Simulation summary

Compound, System, Method, Remark, "Adsorption energy with surface reaction, referenced to the gas-phase molecule (exothermic negative) [eV]"
"SiF₄ on low-cristobalite SiO₂(101) with OSiMe3 and OH densities of 2.4 and 2.4 per nm², respectively", "coverage 0.61 per nm², reacted: split into SiCH3F3 (with CH3 from the surface, unbound) and F (on Si), 1 Si-F bond opened", r²SCAN+rVV10, not checked against measurements; one of several forms of this termination; other products may be lower, -0.96
CoCp(CO)2 adsorbed on bare Rh(111), "coverage 1.01 per nm², reacted: split into CoC6H5O (on Rh) and CO (on Rh), 1 Co-C bond opened", r²SCAN+rVV10, this method missed its lab check; other products may be lower, -4.04
"benzaldehyde adsorbed on Si(100)-(2×1), with one H on each dimer atom", "coverage 0.85 per nm², reacted: C7H7O (with H from the surface, on Si)", r²SCAN+rVV10, not checked against measurements; other products may be lower, -1.74
WF₆ adsorbed on the bare (110) facet of W, "coverage 0.88 per nm², reacted: split into WF5 (on W) and F (on W), 1 W-F bond opened", rev-vdW-DF2, the same calculation in r2SCAN+rVV10 missed its lab check; other products may be lower, -3.10
"NEt3 adsorbed on hydroxylated anatase TiO2(001), with 4.7 terminal OH per nm²", "coverage 0.78 per nm², reacted: C6H16N (with H from the surface, unbound)", r²SCAN+rVV10, not checked against measurements; the real surface's reconstruction is left out; other products may be lower, -1.43
H₂O on an aminated monoclinic HfO₂(001) slab with 3.8 bridging NH₂ and 3.8 bridging OH per nm², "coverage 0.95 per nm², reacted: split into OH (on Hf) and H (on N), 1 O-H bond opened", ωB97M-V//r²SCAN+rVV10, "not checked against measurements; the surface is metastable, as it has a lower form; other products may be lower", -1.60
"O2 adsorbed on Ge(100)-(2×1), with one OH and one H on each dimer, and every OH on the same side of the row", "coverage 0.78 per nm², reacted: 2 of its O on 1 Ge, inserted into a surface bond, and in the surface 1 Ge-Ge bond opened", ωB97M-V//r²SCAN+rVV10, not checked against measurements; other products may be lower, -1.72
AlEt3 adsorbed on bare Mo(110), "coverage 0.89 per nm², reacted: split into AlC4H10 (on Mo) and C2H5 (on Mo), 1 Al-C bond opened", rev-vdW-DF2, "the same calculation in r2SCAN+rVV10 missed its lab check; counts from the monomer, though the vapour can be largely dimers; other products may be lower", -2.77
"AlMe3 adsorbed on hydroxylated α-Al2O3(1-102), with 4.1 terminal OH and 4.1 bridging OH per nm²", "coverage 0.82 per nm², reacted: split into AlC2H6 (on Al and O) and CH3 (on Al), 1 Al-C bond opened", ωB97M-V//r²SCAN+rVV10, "not checked against measurements; counts from the monomer, though the vapour can be largely dimers; other products may be lower", -2.52
"atomic F adsorbed on hydroxylated rutile SnO2(110), with 4.7 terminal OH and 4.7 bridging OH per nm²", "coverage 0.78 per nm², reacted: HF (with H from the surface, unbound)", RPBE-D3//r²SCAN+rVV10, not checked against measurements; depends on the slab's thickness; other products may be lower, -1.16
"trisilylamine adsorbed on Si0.5Ge0.5(100)-(2×1), with one Cl on each dimer atom", "coverage 0.82 per nm², reacted: split into Si3NH8Cl (with Cl from the surface, unbound) and H (on Ge), 1 Si-H bond opened", ωB97M-V//r²SCAN+rVV10, not checked against measurements; one random arrangement of the alloy; other products may be lower, -0.92
MeSO3H adsorbed on amorphous Si3N4 with 4.3 NH2 and 4.3 NH per nm², "coverage 0.86 per nm², reacted: split into CH3SO3 (on Si) and H (on N), 1 O-H bond opened", rev-vdW-DF2//r²SCAN+rVV10, "not checked against measurements; one small patch, and a learned potential made the glass; the surface is metastable, as it has a lower form; other products may be lower", -1.86
SiCl₄ adsorbed on a bare RuAl(110) slab, "coverage 1.00 per nm², reacted: split into SiCl2 (on Ru) and 2 × Cl (on Al and Ru), 2 Si-Cl bonds opened", vdW-DF2, the same calculation in r2SCAN+rVV10 missed its lab check; other products may be lower, -1.94
"AlMe2(OiPr) adsorbed on Ir(111), with a quarter layer of O in fcc hollows (2×2)", "coverage 0.98 per nm², reacted: split into AlC4H10O (on Ir and O) and CH3 (on O), 1 Al-C bond opened", vdW-DF2, "not checked against measurements; counts from the monomer, though the vapour can be largely dimers; other products may be lower", -2.22
"Si₂H₆ on the wurtzite ZnO(101̄0) facet, hydroxylated with 3.0 terminal and 3.0 bridging OH per nm² and carrying 3.0 H₂O per nm²", "coverage 0.75 per nm², reacted: split into SiH3 (on O) and SiOH4 (with OH from the surface, unbound), 1 Si-Si bond opened", RPBE-D3//r²SCAN+rVV10, "not checked against measurements; electrons probably enter the slab's conduction band, so it's sensitive to the cell and method; other products may be lower", -0.25
SiH₄ adsorbed on bare 4H-SiC(112̄0), "coverage 0.93 per nm², reacted: split into SiH3 (on C) and H (on Si), 1 Si-H bond opened", r²SCAN+rVV10, this method missed its lab check; other products may be lower, -2.98
"Zr(NMe2)4 adsorbed on TiN(111), with a full layer of O in the places of the next N", "coverage 0.68 per nm², reacted: split into ZrC6H18N3 (on O) and C2H6N (on Ti), 1 Zr-N bond opened", r²SCAN+rVV10, not checked against measurements; an idealized termination; other products may be lower, -2.82
H₂O₂ adsorbed on the bare (0001) facet of Co, "coverage 1.19 per nm², reacted: split into 2 × OH (on Co), 1 O-O bond opened", vdW-DF2, the same calculation in r2SCAN+rVV10 missed its lab check; other products may be lower, -4.19
F₂/amorphous InGaZnO₄ adsorption system with a bare substrate, "coverage 0.86 per nm², reacted: split into F (on Ga and Zn) and F (on Zn), 1 F-F bond opened", rev-vdW-DF2//r²SCAN+rVV10, "not checked against measurements; one small patch, and a learned potential made the glass; other products may be lower", -4.05
"H₂S adsorption on fluorinated bixbyite Y₂O₃(111), bridging F coverage 3.1 nm⁻²", "coverage 0.52 per nm², reacted: split into SH (on Y) and H (on O), 1 S-H bond opened", rev-vdW-DF2//r²SCAN+rVV10, not checked against measurements; other products may be lower, -1.66
TMSCl adsorbed on the clean Ru(0001) surface, "coverage 0.99 per nm², reacted: split into SiC3H9 (on Ru) and Cl (on Ru), 1 Si-Cl bond opened", rev-vdW-DF2, the same calculation in r2SCAN+rVV10 missed its lab check; other products may be lower, -1.90
Cl₂ adsorbed on a bare InP(110) slab, "coverage 0.68 per nm², reacted: split into Cl (on In) and Cl (on P), 1 Cl-Cl bond opened", ωB97M-V//r²SCAN+rVV10, the same calculation in r2SCAN+rVV10 missed its lab check; other products may be lower, -3.38
Si₂H₆ on unpassivated C54-TiSi₂(001), "coverage 0.64 per nm², reacted: split into 2 × SiH3 (on Si and Ti), 1 Si-Si bond opened", rev-vdW-DF2, "not checked against measurements; the thin slab distorts; the surface is metastable, as it has a lower form; other products may be lower", -2.09
TiCl₄ adsorbed on a bare RuO₂(110) slab, "coverage 0.85 per nm², reacted: split into TiCl2 (on O and Ru) and 2 × Cl (on Ru), 2 Ti-Cl bonds opened", r²SCAN+rVV10, this method missed its lab check; the slab's magnetism is unchecked; the slab's magnetism is probably much exaggerated; other products may be lower, -3.36